DFT results

| compound | space group | method | formation energy referenced to the Pnma phases of SbSeI and SbSI [meV/atom] |
|---|---|---|---|
| Sb4Se3SI4 | Pm | SevenNet-0+D3(BJ) (machine-learned potential) | 2.040 |